Calculated properties

* Si substituting for Cu at the Σ5 (210)[001] symmetric tilt grain boundary in fcc Cu, one Si atom per 0.14 nm² of boundary, pulled along its normal at 0 K with the lateral lattice held, 30-site bicrystal 3.6 Å across at its narrowest with boundaries 12 Å apart: GGA-PBEsol (remark: not checked against measurements) change in ideal tensile strength relative to the clean grain boundary -10.6 %